{"formula": "amorphous InGaZnO4 of low density (5.53 g/cm³)", "case": "O atom (bonded to 2 In and 1 Ga at 1.88 to 2.16 Å), defect-free, quenched sample 3", "xc": "HSE06 on r2SCAN geometries", "remark": "such values missed their lab check; a learned potential made the glass", "¹⁷O quadrupolar coupling constant C_Q [MHz]": 4.98}